Task: estimate the r²SCAN result for Mo3Rh5 (Amm2) (remark: doubtful: the average over energy may be far from the value at the Fermi level itself, and can even change the other way).
Answer: density of states within about 0.2 eV of the Fermi level 0.794 states/eV per atom

Task: estimate the HSE result for IrPt2Ni (Pmmm).
Answer: density of states within about 0.2 eV of the Fermi level 0.419 states/eV per atom, spin polarisation near the Fermi level -22.29 % and largest spin moment on one atom 1.422 μB